Formula; Symmetry; Case; Functional; Cell volume per atom [Å³ per atom]
Ge3C; P3m1, #156; -1.6% biaxial strain in the (0001) plane; DFT (PBE); 17.3